{"compound": "intermetallic Ta4CrMn3", "space_group": "P4/mmm, tetragonal", "method": "DFT (r2SCAN)", "per-atom electron population of the occupied Ta(5d) states": 4.0, "occupied Ta 5d band centre relative to E_F [eV]": -2.65, "per-atom electron population of the occupied Cr(3d) states": 5.2, "occupied Cr 3d band centre relative to E_F [eV]": -1.69, "per-atom electron population of the occupied Mn(3d) states": 6.0, "occupied Mn 3d band centre relative to E_F [eV]": -1.84}
{"compound": "barium indium gallium germanide BaIn2GaGe", "space_group": "Imm2, orthorhombic", "method": "DFT (r2SCAN)", "per-atom electron population of the occupied Ge(4p) states": 3.0, "occupied Ge 4p band centre relative to E_F [eV]": -3.15}
{"compound": "intermetallic Co6ZnGa5", "space_group": "Cmmm, orthorhombic", "method": "DFT (r2SCAN)", "per-atom electron population of the occupied Ga(4p) states": 2.5, "occupied Ga 4p band centre relative to E_F [eV]": -4.54}
{"compound": "intermetallic RhAuAl2", "space_group": "Amm2, orthorhombic", "method": "DFT (r2SCAN)", "per-atom electron population of the occupied Rh(4d) states": 8.5, "occupied Rh 4d band centre relative to E_F [eV]": -3.46, "per-atom electron population of the occupied Au(5d) states": 9.6, "occupied Au 5d band centre relative to E_F [eV]": -5.67, "per-atom electron population of the occupied Al(3p) states": 2.2, "occupied Al 3p band centre relative to E_F [eV]": -4.59}